Computed values

Task: estimate the r2SCAN+rVV10 result for a C atom (bonded to 2 C and F; one of 2 alike) of intact adsorbed hexafluorobutadiene on bare Ge(100) slab with p(2×2) dimer buckling (0.78 nm⁻² coverage).
Answer: shortest bond length C-C 1.34 Å, longest bond length C-C 1.50 Å, bond length C-F 1.34 Å and height above the adsorbate-free surface's top heavy atom 1.4 Å

Task: estimate the PBEsol ΔSCF on r2SCAN+rVV10 geometries result for a C atom (in CH3Cl2Si; bonded to 3 H and Si) of reacted SiMeCl3 (split into CH3Cl2Si (on Ti) and Cl (on Ti)) on clean TiN(100) surface (0.86 nm⁻² coverage) (remark: not checked against measurements; other products may be lower; the hole is probably overscreened in this small cell; a charge-transfer final state, so the main line may lie higher).
Answer: core-level C 1s binding-energy shift (relative to C bonded to 3 H and Si in gaseous SiMeCl3, after adding the adsorbate-free surface's work function) -3.50 eV

Q: What does HSE06 on r2SCAN geometries give for a Zn atom (bonded to 4 O; 3.67 Å from the defect) at an O vacancy holding one H (charge +1; as H on metal; the missing O was bonded to 1 In, 1 Ga and 2 Zn; nearest metals Zn at 1.8 Å, Zn at 1.9 Å, In at 2.2 Å, Ga at 2.3 Å and Zn at 3.4 Å) in a-In–Ga–Zn–O with cation ratio In:Ga:Zn = 2:1:3 (remark: such values missed their lab check; a learned potential made the glass)?
A: The quadrupole coupling C_Q of ⁶⁷Zn is -30.9 MHz.

Task: estimate the HSE06 on r2SCAN geometries result for an O atom (bonded to 1 In and 2 Ga; 2.52 Å from the defect) at an O vacancy holding one H (charge -1; as H on metal; the missing O was bonded to 1 In and 3 Ga; nearest metals Ga at 1.4 Å, Ga at 2.0 Å, Ga at 2.3 Å, In at 3.1 Å and Ga at 3.3 Å) in amorphous In-Ga-O with In:Ga = 1:2 (remark: such values missed their lab check; a learned potential made the glass; metals trap two of the electrons, and in HSE06 such forms are almost never as stable as charge +1).
Answer: quadrupole coupling C_Q of ¹⁷O 5.07 MHz

Task: estimate the HSE06 on r2SCAN geometries result for the recoil ejection of F from the surface of α-cristobalite SiO2(101) with 4.9 single silanols per nm², then modified (added HF: 0.6 per nm²) (kick along the outward normal to the F atom, which has 1 F-Si bond to the surface and lies 1.62 Å below the highest atom, 1.63 nm² cell at 0 K) (remark: not checked against measurements).
Answer: frozen-atom removal energy (to take neutral F far away with every atom frozen) 7.01 eV

Q: What does DFT-HSE06 give for a magnesium atom occupying a hafnium lattice site complexed with a missing oxygen atom (Mg(Hf)–v(O)) in ordered Hf0.5Zr0.5O2 (Pc) (O site, 2 Hf + 1 Zr neighbours at a mean 2.11 Å, net moment 1 μB at charge +1 and 0 μB at charge 0) (remark: one charge is never the lowest (negative U); from an extrapolated curve; such values missed their lab check)?
A: The relaxation energy (charge +1, from the geometry of charge 0) is 1.20 eV and the Huang Rhys factor (charge +1, from the geometry of charge 0) is 31.

Task: estimate the DFT-HSE06 result for N on O's site next to interstitial Cu in alpha-Al2O3 (R-3c) (charge -1, spin 1/2, about C1 symmetry, nucleus: O with 4 Al at 1.85 to 2.00 Å, 1.9 Å from the atom with the most spin) (remark: this charge is never the stable one).
Answer: isotropic ¹⁷O hyperfine coupling a -33.5 MHz, axial ¹⁷O hyperfine coupling b (A∥ = a + 2b) -2.39 MHz, quadrupole coupling eQVzz/h of ¹⁷O 2.48 MHz, field-gradient asymmetry η 0.40, net spin on the atom (in its Voronoi cell) 0.018 electrons and net s spin on the atom (in its PAW sphere) 0.003 electrons

Q: What does HSE06+D3(BJ) give for an O dangling bond (backed by three Hf) with added H near the interface of amorphous HfO2 on monolayer WS2 (1.9 Å into the amorphous HfO2 from interface 1) (remark: one site in one model; a lower structure may be missing; not checked against measurements)?
A: The passivation reaction energy (negative if exothermic) exchanging atoms with H2 molecules (Fermi level at mid-gap of monolayer WS2) is -1.31 eV.

Q: What does HISS give for a regular Si–N bond in the interfacial region of Si3N4 on Si(001) (1.7 Å into the amorphous Si3N4 from interface 2, total charge 0, reaction: among the atoms of Si-N + H2, a step that breaks H-H and forms Si-H and N-H) (remark: one path at one site in one model; not checked against measurements)?
A: The reaction energy (final less initial state) is 1.42 eV.

Task: estimate the DFT-HSE06 result for a manganese atom occupying a gallium lattice site complexed with a fluorine interstitial (Mn(Ga)–F(i)) in wurtzite GaN (charge -1, spin 2, about Cs symmetry, nucleus: Ga with 4 N at 1.94 to 1.96 Å, 3.2 Å from the atom with the most spin) (remark: the isotropic part lacks core polarization).
Answer: isotropic ⁶⁹Ga hyperfine coupling a 16.8 MHz and axial ⁶⁹Ga hyperfine coupling b (A∥ = a + 2b) 1.17 MHz

Task: estimate the ωB97M-V/SMD//B3LYP-D4 result for the aqueous etch step in which H2O cleaves the Ge-Ge bond of Ge(GeH3)2(OH)-GeH3 (cluster model of Ge) with assistance from H3PO4 (explicit solvation by 3 extra waters, 1 molar etchant, direct channel, not via an adduct) (remark: this method missed its lab check; ωB97M-V's barriers for Ge and SiGe are far above those from measured etch rates).
Answer: gas-phase electronic part of the Gibbs energy barrier at 25 °C 102.3 kJ/mol, continuum solvation part of the Gibbs energy barrier at 25 °C -10.5 kJ/mol, zero-point part of the Gibbs energy barrier at 25 °C -3.2 kJ/mol, thermal enthalpy part of the Gibbs energy barrier at 25 °C 0.6 kJ/mol and entropic (-TΔS) part of the Gibbs energy barrier at 25 °C 55.1 kJ/mol

Task: estimate the optB88-vdW//rev-vdW-DF2 result for the reaction H2* + Cl* → HCl* + H* on Al/Ru-terminated RuAl(110) (remark: not checked against measurements).
Answer: reaction energy (each species adsorbed separately) 1.11 eV

Q: What does harmonic transition-state theory on RPBE//rev-vdW-DF2 give for the dissociation of adsorbed SiH2Cl2 into adsorbed SiH2Cl and Cl on CH2CHCH2-precovered Ni/Si-terminated NiSi(111) (1.7 CH2CHCH2/nm²) (lateral cell area: 1.16 nm²) (remark: the saddle is mainly another motion than the bond's breaking; the reactant is unbound in this method, so this means little)?
A: The log10 of the forward rate constant in s⁻¹ (200 °C) is 7.6, the log10 of the forward rate constant in s⁻¹ (300 °C) is 8.2 and the log10 of the forward rate constant in s⁻¹ (400 °C) is 8.7.

Q: What does r2SCAN+rVV10 give for a C atom (in C5MoO5; bonded to O and Mo) of reacted Mo(CO)6 (split into C5MoO5 (on Pd) and CO (on Pd)) on clean Pd(111) (0.95 nm⁻² coverage) (remark: other products may be lower)?
A: The bond length C-O is 1.14 Å, the bond length C-Mo is 2.02 Å and the height above the adsorbate-free surface's top heavy atom is 4.1 Å.

Q: What does DFT-PBEsol give for the band of the antisymmetric W-F stretch of F bonded to W (the higher in wavenumber of 2 such; one mode per cell) at the reacting site before the step O-WF5* + H2O → O-WF4(OH)* + HF (earlier: WF6 binds at O-H and loses F as HF) on amorphous InGaZnO4 surface model (OH coverage = 6.9 nm⁻²) (A_cell = 1.2 nm²) (remark: not checked against measurements; one small patch, and a learned potential made the glass; less sure, as it couples to atoms that were held)?
A: The infrared intensity (per cell, field normal to the surface) is 1.3 km/mol.

Task: estimate the HISS result for Mg on Ga's site near the interface of amorphous Al2O3 on amorphous InGa3Zn2O8 (0.3 Å into the amorphous InGa3Zn2O8 from interface 1, at a site bonded to 4 O, Fermi level at the VBM of amorphous InGa3Zn2O8, against hcp Mg and α-Ga) (remark: one site in one model; a hybrid's energy for a metal is a doubtful reference; not checked against measurements).
Answer: formation energy (charge 0) 0.50 eV and formation energy (charge -1) 2.19 eV